First-principles data

reaction Ru(Me-amd)2(CO)2(g) + 10 N2O(g) → Ru(s) + 6 CO2(g) + 4 HCN(g) + 7 H2(g) + 10 N2(g), Me-amd: N,N'-dimethylacetamidinate by RPBE//rev-vdW-DF2 (remark: this method missed its lab check, putting depositions too far uphill) -> reaction energy (electronic) -17.88 eV, free energy of reaction, ΔG$_{r}$, at 200 °C and a partial pressure of 1 bar for each gas -30.46 eV, free energy of reaction, ΔG$_{r}$, at 300 °C and a partial pressure of 1 bar for each gas -32.63 eV, free energy of reaction, ΔG$_{r}$, at 400 °C and a partial pressure of 1 bar for each gas -34.83 eV
the reaction MoOCl4(g) → Mo(s) + 2 Cl2(g) + 1/2 O2(g) by optB88-vdW//rev-vdW-DF2 (remark: this method missed its lab check, putting depositions too far uphill) -> reaction energy (electronic) 6.89 eV, free energy of reaction, ΔG$_{r}$, at 200 °C and a partial pressure of 1 bar for each gas 5.90 eV, free energy of reaction, ΔG$_{r}$, at 300 °C and a partial pressure of 1 bar for each gas 5.70 eV, free energy of reaction, ΔG$_{r}$, at 400 °C and a partial pressure of 1 bar for each gas 5.51 eV
the reaction 1/2 [RhCl(CO)2]2(g) + 1/2 H2O(g) → Rh(s) + 1/2 CO2(g) + 3/2 CO(g) + HCl(g) by RPBE//rev-vdW-DF2 (remark: this method missed its lab check, putting depositions too far uphill) -> reaction energy (electronic) 1.32 eV, free energy of reaction, ΔG$_{r}$, at 200 °C and a partial pressure of 1 bar for each gas -0.11 eV, free energy of reaction, ΔG$_{r}$, at 300 °C and a partial pressure of 1 bar for each gas -0.37 eV, free energy of reaction, ΔG$_{r}$, at 400 °C and a partial pressure of 1 bar for each gas -0.63 eV